Calculated properties

Within r2SCAN+rVV10, tetragonal (P42/nmc) ZrO2 with Sr on 3.12% of the cation sites and compensating vacancies on 1.56% of the O sites (clamped to the polar phase's (111) plane at +2% biaxial strain, in its own lowest orientation, one quasi-random Zr31SrO63 cell) (remark: the tetragonal cell is distorted, and is tetragonal only on average) is found to have a mean Born effective charge on Sr atoms of 2.63 e, a mean Born effective charge on Zr atoms of 5.36 e and a mean Born effective charge on O atoms of -2.68 e.